First-principles data

Compound  System  Method  Remark  Result
CO adsorbed on C49 TiSi2(021) with Si termination (a < c < b setting)  -  RPBE//rev-vdW-DF2  the same calculation in rev-vdW-DF2 missed its lab check  binding energy to the surface (negative if bound) -0.69 eV; formation energy relative to CH4(g), H2O(g) and H2(g) 2.03 eV
RuCp2 adsorbed on Ge(100)-(2×1), with one OH and one H on each dimer, and every OH on the same side of the row  coverage 0.78 per nm², intact  r2SCAN+rVV10  not checked against measurements  ΔE_ads (negative means binding) -0.70 eV